DFT results

Compound	System	Method	Remark	Result
O interstitial near the amorphous HfO$_2$/amorphous InGa$_3$Zn$_2$O$_8$ interface	a-HfO$_2$ at 0.0 Å from interface 2, charge state +2: 2 O, charge state -2: 2 Hf + 1 In + 1 Zn	HSE06	one site in one model; the defect moves or rebonds away from this site; its depth differs with its charge; this method missed its lab check; includes rebonding	vertical level above valence band of amorphous InGa3Zn2O8 (charge +1 to 0) 3.05 eV; relaxation energy after the vertical transition (charge +1 to 0) 2.02 eV; mass-weighted displacement ΔQ between the charge states (+1/0) 20.9 amu^½ Å
Zn-on-Al substitutional defect near the amorphous Al$_2$O$_3$/amorphous InGa$_3$Zn$_2$O$_8$ heterointerface	distance to interface 1 = 0.7 Å, in a-Al$_2$O$_3$, O coordination number 6	HSE06	one site in one model; the glass itself may hold the carrier; this method missed its lab check	vertical level above valence band of amorphous InGa3Zn2O8 (charge 0 to -1) 2.34 eV; relaxation energy after the vertical transition (charge 0 to -1) 1.73 eV; mass-weighted displacement ΔQ between the charge states (0/-1) 3.6 amu^½ Å